Co9 Cu1 (010) (space group No. 38), film 12.5 angstroms in thickness by LDA -> DOS within ~0.2 eV of EF 0.978 states/eV per atom, spin polarization ratio near the Fermi energy -71.45 %, largest on-site spin moment 1.844 μ_B
Al4 As3 Ga4 Sb5 (space group No. 1), substitutional tellurium on the antimony site (site 5 of 5), substituted fraction x = 1/10 by SevenNet-0+D3(BJ) (machine-learned potential) -> ΔE_sub -0.3 eV